1. Be₃CdZn₂Te₆ (space group P3m1), As on the Te site (site 2 of 6), site fraction 1/24: HSE06 (remark: doubtful: it includes the strain energy of another functional's geometry) substitution energy E_sub 1.30 eV
2. HfNbN₂ (space group P6̄m2), P on the N site (next to 3 Hf and 3 Nb), site fraction 1/24: r2SCAN (remark: doubtful: two programs disagree under PBEsol) substitution energy E_sub 3.59 eV
3. Sr₂Zr₃O₈ (space group C2/m), Hf on the Zr site (site 2 of 2), site fraction 1/6: r²SCAN-L (remark: doubtful: it includes the strain energy of another functional's geometry) substitution energy E_sub -0.40 eV
4. TaRhNiZn (space group I4̄m2), Ti on the Ta site, site fraction 1/8: r²SCAN+SOC (remark: doubtful: it includes the strain energy of another functional's geometry) substitution energy E_sub -0.82 eV
5. WO₃ (space group P6₃/mcm), S on the O site (next to 1 W), site fraction 1/18: HSE06 (remark: doubtful: it includes the strain energy of another functional's geometry) substitution energy E_sub 3.26 eV
6. NbSe₂ (space group Cm), As on the Se site (site 2 of 2), site fraction 1/24: rVV10 substitution energy E_sub 1.43 eV
7. SrCa₂LaIr (space group P2/m), Fe on the Ir site, site fraction 1/6: BEEF-vdW (remark: doubtful: it includes the strain energy of another functional's geometry) substitution energy E_sub 2.46 eV
8. Ge₂Si (space group C222₁), P on the Ge site (site 2 of 3), site fraction 1/32: MACE-MPA-0 (machine-learned potential) substitution energy E_sub -0.35 eV
9. Cu2HfS2Se (space group P-1), P substituting for Se, 1 in 4: PET-OMAD-S (machine-learned potential) substitution energy E_sub 0.77 eV
10. Nb₃GaC₂ (space group P6₃/mmc), Sc on the Nb site (3-fold site), site fraction 1/24: HSE06 substitution energy E_sub -0.18 eV
11. kesterite Cu₂ZnGeTe₄, Cr on the Cu site (site 2 of 2), site fraction 1/8: optPBE-vdW (remark: doubtful: it includes the strain energy of another functional's geometry) substitution energy E_sub 0.88 eV
12. Hf₇TiC₈ (space group P4/mmm), B on the C site (site 1 of 4), site fraction 1/16: PET-MAD-S 1.6 (machine-learned potential) substitution energy E_sub 1.49 eV
13. Sr₃CoZnO₆ (space group R3̄c), Ga on the Zn site, site fraction 1/4: r2SCAN substitution energy E_sub -1.80 eV
14. GeSe2 (space group I-42d), Bi substituting for Se, 1 in 32: r²SCAN+rVV10 substitution energy E_sub 1.22 eV
15. TiCu₆Al (space group Pmm2), Ga on the Al site, site fraction 1/4: PBEsol substitution energy E_sub 0.46 eV
16. In₂GaAs₂Sb (space group P3̄m1), Si on the Ga site, site fraction 1/4: PBEsol substitution energy E_sub 0.34 eV
17. CsCl-type CoSi, Mn on the Co site, site fraction 1/16: PBEsol substitution energy E_sub -0.22 eV
18. full-Heusler Co₂FeAl, Si on the Al site, site fraction 1/8: HSE06 (remark: doubtful: it includes the strain energy of another functional's geometry) substitution energy E_sub -0.65 eV
19. HgZn₃SeTe₃ (space group P3m1), I on the Te site (next to 1 Hg and 3 Zn), site fraction 1/12: HSE06 substitution energy E_sub 1.20 eV
20. TaPd₆Al (space group P4/mmm), Ag on the Pd site (next to 4 Al and 8 Pd), site fraction 1/24: PBEsol substitution energy E_sub 0.88 eV
21. In2AlBSb4 (space group Pmm2), Si substituting for B, 1 in 4: LDA (remark: doubtful: it includes the strain energy of another functional's geometry) substitution energy E_sub -1.11 eV
22. plattnerite (PbO₂), Cu on the Pb site, site fraction 1/8: r2SCAN substitution energy E_sub 3.53 eV
23. epsilon-InSe (space group P-6m2), Y substituting for In (site 2 of 2), 1 in 16: MACE-MPA-0+D3(BJ) (machine-learned potential) substitution energy E_sub -1.22 eV
24. AlAsO₄ (space group Cmmm), F on the O site (next to 2 Al and 1 As), site fraction 1/32: SevenNet-0 (machine-learned potential) substitution energy E_sub -0.81 eV
25. FeCu₃O₆ (space group Cmmm), N on the O site (4-fold site), site fraction 1/18: BEEF-vdW (remark: not the ground state; doubtful: it includes the strain energy of another functional's geometry) substitution energy E_sub 3.26 eV
26. Ti₃AlC (space group C2/m), Au on the Ti site, site fraction 1/21: SG4 (remark: doubtful: it includes the strain energy of another functional's geometry) substitution energy E_sub 2.07 eV
27. HgZn₆S₅Se₂ (space group Cm), As on the S site (site 1 of 5), site fraction 1/15: PBEsol (remark: doubtful: it relaxed to a cell whose proportions differ from the given one's by over 8%) substitution energy E_sub 2.29 eV
28. La₃Pd₄Zn₄ (space group C2/m), Ge on the Zn site, site fraction 1/12: HSE06 substitution energy E_sub -0.50 eV
29. LaYRu₂Zn (space group Cm), Hf on the Y site, site fraction 1/6: r2SCAN substitution energy E_sub 0.23 eV
30. CaP (space group P6̄2m), Sb on the P site (site 2 of 2), site fraction 1/36: vdW-DF3-opt1 (remark: doubtful: it includes the strain energy of another functional's geometry) substitution energy E_sub 0.83 eV
31. Nb₂MoCN₂ (space group P3m1), Pb on the Nb site (next to 3 C and 3 N), site fraction 1/8: r2SCAN substitution energy E_sub 6.67 eV
32. Ca₂PdZn₄Si₃ (space group P4̄m2), Sr on the Ca site, site fraction 1/8: HSE06 substitution energy E_sub 0.00 eV